HSE06 hybrid DFT predicts that a substitutional C impurity at the N site neighboring a N monovacancy in β-Si3N4 in P63/m, no. 176 (first N site 3-coordinate by Si, mean 1.74 Å, second N site 3-coordinate by Si, mean 1.74 Å, spin-only moments 1 μB (charge -1) and 0 μB (charge -2), charge -1 in a higher-lying local minimum) (remark: the pair isn't bound at some charges) has an E(−2/−1) - E_VBM of 3.53 eV and an E_CBM - E(−2/−1) of 2.24 eV.